Simulation summary

crystal & system & functional & remark & Ti 2p CLS vs. the same atom with the defect absent [eV] \\
\hline
orthorhombic Hf0.5Zr0.5O2 between TiN(111) electrodes & Ti atom (bonded to 3 N at 2.09 to 2.13 Å and 2 O at 2.11 to 2.27 Å; bonded to the added O; in the electrode's outer plane that the polarization points towards) at interstitial O (1.4 Å outside the electrode's outer plane that the polarization points towards) in a stack & LAK ΔSCF on r²SCAN geometries & atoms' shifts narrowly missed their lab check; one small model of the interface; the stack's own moments are left out & 0.19 \\